Hf2N2O (#12) (-2% biaxial strain parallel to (001)) was studied in r2SCAN meta-GGA, where its conduction-band effective mass equals 1.63 mₑ.
chrysene (C18H12) (at a pressure of 2 GPa) was studied in r2SCAN+D3(BJ), where its conduction-band effective mass equals 1.00 mₑ.
Within r2SCAN meta-GGA, ZnS (P63mc) is found to have a conduction-band effective mass of 0.20 mₑ. In the lab, ZnS (phase not stated) shows an electron mass of 0.28 m_e (300 K).
Within r2SCAN+rVV10, C18H15IF3NO (#1) (remark: doubtful) is found to have a conduction-band effective mass of 2.28 mₑ.